First-principles data

Compound; Space group; Functional; Net magnetic moment [μB/atom]
W5Mo7; P2/m; r²SCAN; 0.0